Simulation summary

Crystal & Case & Functional & Remark & Result \\
\hline
pristine Cu(110) & reaction [C5H14NSi]* + HfCl4 → Cl* + [C5H14NSi]HfCl3* at a full inhibitor layer of (dimethylamino)trimethylsilane (bound by SiMe3(NMe2) → SiC5H14N* + ½ H2; 1.9 per nm²), 1.08 nm² surface unit cell, gas-phase pressure of 10 Pa & transition-state theory on rev-vdW-DF2//r²SCAN+rVV10 & not checked against measurements; from a constrained structure, not a true saddle; the top may be a constrained point on the way into the layer; with estimated vibrations & Arrhenius parameter Ea for the rate constant from the adsorbed state at 250 °C 0.45 eV; log10 of the surface reaction rate constant relative to the adsorbed state, k in s⁻¹, T = 250 °C 8.8; log10 of the backward rate constant (s⁻¹) at 250 °C 7.3; log10 of the forward turnover frequency in s⁻¹ at 250 °C, neglecting the reverse reaction 2.4 \\
amorphous HfO2 with 6.7 OH nm⁻² after the reaction O-H* + MoO2Br2 → O-MoO2Br* + HBr & reaction MoO2Br* + H2 → MoHO2* + HBr, 1.19 nm² surface unit cell, gas-phase pressure of 10 Pa & transition-state theory on r²SCAN+rVV10 & not checked against measurements; one patch of a glass that a learned potential made & Arrhenius parameter Ea for the rate constant from the adsorbed state at 250 °C 1.16 eV; log10(A / s⁻¹) for the reaction from the adsorbed state at 250 °C 10.2; log10 of the surface reaction rate constant relative to the adsorbed state, k in s⁻¹, T = 250 °C -1.1; log10 of the backward rate constant (s⁻¹) at 250 °C 11.6; Ea,des of the gaseous product at 250 °C (Arrhenius) 0.41 eV; lg(A/s⁻¹), desorption of the gaseous product, T = 250 °C 15.3 \\
pristine Ru(0001) & reaction Ru(EtCp)(dmpd) → C14H19Ru* + H* (by C-H scission; Ru(EtCp)(dmpd) = (2,4-dimethylpentadienyl)(ethylcyclopentadienyl)ruthenium) at a full inhibitor layer of ethanol (bound by EtOH → C2H5O* + ½ H2; 5.7 per nm²), 1.57 nm² surface unit cell, gas-phase pressure of 10 Pa & transition-state theory on rev-vdW-DF2//r²SCAN+rVV10 & not checked against measurements; an unconfirmed saddle; the inhibitors move aside, over an unknown barrier; with estimated vibrations & Arrhenius parameter Ea for the rate constant from the adsorbed state at 250 °C 1.66 eV; log10 of the surface reaction rate constant relative to the adsorbed state, k in s⁻¹, T = 250 °C -2.0; log10 of the backward rate constant (s⁻¹) at 250 °C 9.2; log10 of the reaction probability per surface collision at 250 °C -16.9 \\
clean TiN(100) surface & reaction Ru(tmm)(CO)3 → Ru(tmm)(CO)2* + CO* (Ru(tmm)(CO)3 = tricarbonyl(trimethylenemethane)ruthenium) at a full inhibitor layer of dichlorodimethylsilane (bound by SiMe2Cl2 → SiC2H6Cl* + Cl*; 1.7 per nm²), less one molecule per cell,, 1.78 nm² surface unit cell, gas-phase pressure of 10 Pa & transition-state theory on rev-vdW-DF2//r²SCAN+rVV10 & not checked against measurements; from a constrained structure, not a true saddle; its electronic state is in doubt; with estimated vibrations & Arrhenius parameter Ea for the rate constant from the adsorbed state at 250 °C 1.07 eV; log10 of the surface reaction rate constant relative to the adsorbed state, k in s⁻¹, T = 250 °C 2.7; log10 of the forward turnover frequency in s⁻¹ at 250 °C, neglecting the reverse reaction -3.6 \\
Si0.5Ge0.5(100) with Si-OH and Ge-H on every dimer, zigzagging between the two sides of the row & reaction Ru(tmm)(CO)3 → Ru(tmm)(CO)2* + CO (Ru(tmm)(CO)3 = tricarbonyl(trimethylenemethane)ruthenium) at a full inhibitor layer of (dimethylamino)trimethylsilane (bound by SiMe3(NMe2) + H* → SiC3H9* + C2H7N; 3.3 per nm²), less one molecule per cell,, 1.22 nm² surface unit cell, gas-phase pressure of 10 Pa & transition-state theory on rev-vdW-DF2//r²SCAN+rVV10 & not checked against measurements; a spectator ligand has slipped on or left its metal; from a constrained structure, not a true saddle; one random arrangement of the alloy; the constraint may raise the top; the true top may be higher; with estimated vibrations & Arrhenius parameter Ea for the rate constant from the adsorbed state at 250 °C 2.04 eV; log10 of the surface reaction rate constant relative to the adsorbed state, k in s⁻¹, T = 250 °C -7.6; log10 of the reaction probability per surface collision at 250 °C -21.9 \\
Si(100)(2×1) saturated with one NH2/H pair per dimer (all NH2 on one side of the row) & reaction Mo(CO)6 → Mo(CO)5* + CO, 1.18 nm² surface unit cell, gas-phase pressure of 10 Pa & transition-state theory on r²SCAN+rVV10 & this method missed its lab check on sticking probabilities & Arrhenius parameter Ea for the rate constant from the adsorbed state at 250 °C 1.34 eV; log10(A / s⁻¹) for the reaction from the adsorbed state at 250 °C 13.0; log10 of the surface reaction rate constant relative to the adsorbed state, k in s⁻¹, T = 250 °C 0.1; log10 of the backward rate constant (s⁻¹) at 250 °C 5.3; log10 of the reaction probability per surface collision at 250 °C -13.3 \\
amorphous TiO2 with 4.1 OH per nm², carrying the product of O-H* + RuCp2 → O-Ru(C5H5)* + CpH & reaction Ru(C5H5)* + H2 → RuH(C5H5)* + H* (with that H on an atom that held the fragment), 1.46 nm² cell, gas at 10 Pa & transition-state theory on optB88-vdW//r²SCAN+rVV10 & not checked against measurements; a lower path may exist; includes a rearrangement of the surface; one patch of a glass that a learned potential made & Arrhenius parameter Ea for the rate constant from the adsorbed state at 250 °C 1.03 eV; log10 of the surface reaction rate constant relative to the adsorbed state, k in s⁻¹, T = 250 °C 3.0; log10 of the forward turnover frequency in s⁻¹ at 250 °C, neglecting the reverse reaction -5.1 \\
wurtzite-type CoO(0001) surface with a bridging OH coverage of 5.7 nm⁻² (model of the native oxide of Co) & reaction O-H* + HfCp2Me2 → O-Hf(C5H5)2Me* + CH4 (HfCp2Me2 = bis(cyclopentadienyl)dimethylhafnium), 1.40 nm² surface unit cell, gas-phase pressure of 10 Pa & transition-state theory on optB88-vdW//r²SCAN+rVV10 & r2SCAN+rVV10 missed its lab check on sticking probabilities; an approximate top, which may be no true saddle; the saddle covers only part of the step; this method nearly closes the oxide's gap & Arrhenius parameter Ea for the rate constant from the adsorbed state at 250 °C 0.40 eV; log10 of the surface reaction rate constant relative to the adsorbed state, k in s⁻¹, T = 250 °C 7.5; log10 of the backward rate constant (s⁻¹) at 250 °C -6.8; log10 of the reaction probability per surface collision at 250 °C -2.7 \\
pristine W(110) & reaction Ru(EtCp)2 → C14H17Ru* + H* (by C-H scission; Ru(EtCp)2 = bis(ethylcyclopentadienyl)ruthenium) at a full inhibitor layer of aniline (bound by aniline → C6H6N* + ½ H2; 2.7 per nm²), less one molecule per cell,, 1.48 nm² surface unit cell, gas-phase pressure of 10 Pa & transition-state theory on rev-vdW-DF2//r²SCAN+rVV10 & not checked against measurements; a higher saddle may lie on the way; a spectator ligand has slipped on or left its metal; an unconfirmed saddle; with estimated vibrations & Arrhenius parameter Ea for the rate constant from the adsorbed state at 250 °C 0.40 eV; log10 of the surface reaction rate constant relative to the adsorbed state, k in s⁻¹, T = 250 °C 8.7; log10 of the backward rate constant (s⁻¹) at 250 °C 5.3; log10 of the reaction probability per surface collision at 250 °C -1.6 \\
amorphous MoO3 surface bearing 4.1 OH groups per square nanometer, a model of the native oxide on Mo metal & reaction Ru(EtCp)2 → C14H17Ru* + H* (by C-H scission; Ru(EtCp)2 = bis(ethylcyclopentadienyl)ruthenium) at a full inhibitor layer of ethanol (bound by EtOH + OH* → C2H5O* + H2O; 3.4 per nm²), less one molecule per cell,, 1.46 nm² surface unit cell, gas-phase pressure of 10 Pa & transition-state theory on optB88-vdW//r²SCAN+rVV10 & not checked against measurements; from a constrained structure, not a true saddle; its electronic state is in doubt; one patch of a glass that a learned potential made; the adsorbed precursor is ionized, so this holds only at about one per cell; with estimated vibrations & Arrhenius parameter Ea for the rate constant from the adsorbed state at 250 °C 1.40 eV; log10 of the surface reaction rate constant relative to the adsorbed state, k in s⁻¹, T = 250 °C 0.1; log10 of the forward turnover frequency in s⁻¹ at 250 °C, neglecting the reverse reaction -2.3 \\
amorphous Al2O3 with 7.2 OH per nm² & reaction O-H* + MoO2Cl2 → O-MoO2Cl* + HCl at a full inhibitor layer of pinacolborane (bound by HBpin + H* → BC6H12O2* + H2; 2.7 per nm²), less one molecule per cell,, 1.11 nm² cell, gas at 10 Pa & transition-state theory on ωB97M-V//r²SCAN+rVV10 & not checked against measurements; one patch of a glass that a learned potential made; the slab has a lower form; with estimated vibrations & Arrhenius parameter Ea for the rate constant from the adsorbed state at 400 °C 1.09 eV; log10 of the surface reaction rate constant relative to the adsorbed state, k in s⁻¹, T = 400 °C 5.1; log10 of the reaction probability per surface collision at 400 °C -1.6 \\
amorphous WO3 with 4.1 OH per nm² (a model of tungsten's native oxide) & reaction Ru(tmm)(CO)3 → Ru(tmm)(CO)2* + CO (Ru(tmm)(CO)3 = tricarbonyl(trimethylenemethane)ruthenium) at a full inhibitor layer of 3-hexyne (bound by hexyne + H* → C6H11*; 2.7 per nm²), less one molecule per cell,, 1.46 nm² cell, gas at 10 Pa & transition-state theory on HSE06-D3(BJ)//r²SCAN+rVV10 & not checked against measurements; from a constrained structure, not a true saddle; one patch of a glass that a learned potential made; with estimated vibrations & Arrhenius parameter Ea for the rate constant from the adsorbed state at 250 °C 2.13 eV; log10 of the surface reaction rate constant relative to the adsorbed state, k in s⁻¹, T = 250 °C -7.5; log10 of the backward rate constant (s⁻¹) at 250 °C 7.0; log10 of the reaction probability per surface collision at 250 °C -19.0 \\
methylated amorphous SiO2 (a model of SiOCH), with 2.8 Si-CH3 and 1.4 OH per nm², carrying the product of O-H* + Ru(acac)2(CO)2 → O-Ru(acac)(CO)2* + Hacac & reaction Ru(acac)(CO)2* + H2 → RuH(CO)2* + Hacac, 1.45 nm² cell, gas at 10 Pa & transition-state theory on ωB97M-V//r²SCAN+rVV10 & not checked against measurements; one patch of a glass that a learned potential made; the slab may have a lower form & Arrhenius parameter Ea for the rate constant from the adsorbed state at 250 °C 0.90 eV; log10 of the surface reaction rate constant relative to the adsorbed state, k in s⁻¹, T = 250 °C 4.0; log10 of the backward rate constant (s⁻¹) at 250 °C 2.1; Ea,des of the gaseous product at 250 °C (Arrhenius) 1.43 eV; log10 of the first-order rate constant for desorption of the gaseous product in s⁻¹ at 250 °C 4.2; log10 of the reaction probability per surface collision at 250 °C -7.5 \\
Ge(100) (2×1) reconstructed surface with every dimer atom capped by one H & reaction Ge-H* + SiCl4 → Ge-Cl* + SiHCl3, 1.28 nm² surface unit cell, gas-phase pressure of 10 Pa & transition-state theory on r²SCAN+rVV10 & this method missed its lab check on sticking probabilities & Arrhenius parameter Ea for the rate constant from the adsorbed state at 250 °C 1.50 eV; log10(A / s⁻¹) for the reaction from the adsorbed state at 250 °C 12.2; log10 of the surface reaction rate constant relative to the adsorbed state, k in s⁻¹, T = 250 °C -2.3; log10 of the backward rate constant (s⁻¹) at 250 °C -1.5; log10 of the reaction probability per surface collision at 250 °C -15.8 \\
4H-SiC(0001) with 1 ML of OH (one atop each surface Si) & reaction O-H* + Hf(MeCp)2Me(OMe) → O-Hf(MeCp)2(OMe)* + CH4 (Hf(MeCp)2Me(OMe) = methoxo(methyl)bis(methylcyclopentadienyl)hafnium), 0.98 nm² surface unit cell, gas-phase pressure of 10 Pa & transition-state theory on optB88-vdW//r²SCAN+rVV10 & r2SCAN+rVV10 missed its lab check on sticking probabilities; on the hexagonally stacked one of this polytype's two terraces; the saddle may be that of another motion & Arrhenius parameter Ea for the rate constant from the adsorbed state at 250 °C 1.14 eV; log10 of the surface reaction rate constant relative to the adsorbed state, k in s⁻¹, T = 250 °C -0.6; log10 of the backward rate constant (s⁻¹) at 250 °C -4.6; log10 of the reaction probability per surface collision at 250 °C -10.5 \\
model Ru native oxide: disordered RuO2 overlayer on Ru(0001), 3.8 OH per nm² & reaction Ru(EtCp)2 → C14H17Ru* + H* (by C-H scission; Ru(EtCp)2 = bis(ethylcyclopentadienyl)ruthenium), 1.57 nm² surface unit cell, gas-phase pressure of 10 Pa & transition-state theory on r²SCAN+rVV10 & this method missed its lab check on sticking probabilities; an approximate top, which may be no true saddle; one patch of a glass that a learned potential made & Arrhenius parameter Ea for the rate constant from the adsorbed state at 250 °C 0.74 eV; log10(A / s⁻¹) for the reaction from the adsorbed state at 250 °C 12.7; log10 of the surface reaction rate constant relative to the adsorbed state, k in s⁻¹, T = 250 °C 5.5; log10 of the backward rate constant (s⁻¹) at 250 °C 0.3; log10 of the forward turnover frequency in s⁻¹ at 250 °C, neglecting the reverse reaction 3.5 \\
NiSi(010) without adsorbates, in the Pnma convention that takes b as the shortest axis & reaction RuCp2 → C10H9Ru* + H* (by C-H scission; RuCp2 = bis(cyclopentadienyl)ruthenium), 1.13 nm² surface unit cell, gas-phase pressure of 10 Pa & transition-state theory on r²SCAN+rVV10 & this method missed its lab check on sticking probabilities; a higher saddle may lie on the way; crowded by its periodic images; the adsorbed molecule has a nearly broken bond; the slab has a lower form; with estimated vibrations & Arrhenius parameter Ea for the rate constant from the adsorbed state at 250 °C 1.38 eV; log10(A / s⁻¹) for the reaction from the adsorbed state at 250 °C 12.3; log10 of the surface reaction rate constant relative to the adsorbed state, k in s⁻¹, T = 250 °C -1.0 \\
rutile SnO2(110) with 4.7 nm⁻² terminal OH and 4.7 nm⁻² bridging OH & reaction Ru(tmm)(CO)3 → Ru(tmm)(CO)2* + CO (Ru(tmm)(CO)3 = tricarbonyl(trimethylenemethane)ruthenium), 1.29 nm² surface unit cell, gas-phase pressure of 10 Pa & transition-state theory on rev-vdW-DF2//r²SCAN+rVV10 & this method missed its lab check on sticking probabilities; sensitive to the slab's thickness; with estimated vibrations & Arrhenius parameter Ea for the rate constant from the adsorbed state at 250 °C 1.60 eV; log10 of the surface reaction rate constant relative to the adsorbed state, k in s⁻¹, T = 250 °C -2.1; log10 of the backward rate constant (s⁻¹) at 250 °C 8.3; log10 of the reaction probability per surface collision at 250 °C -15.9 \\